Task: estimate the r2SCAN result for Ti9Ta7N24 (space group R-3).
Answer: volume per atom 11.0 Å^3/atom

Q: What does r2SCAN give for ScReRu₂Si₄ (space group P-1, triclinic)?
A: The bulk modulus B0 is 202 GPa.

Q: What does r2SCAN give for Mg₂CoNi₃ (space group P6₃/mmc, hexagonal)?
A: The magnetic moment is 0.43 μB/atom.

Q: What does r2SCAN+rVV10 give for As₂S₉ (space group C222₁, orthorhombic)?
A: The magnetic moment is 0.00 μB/atom.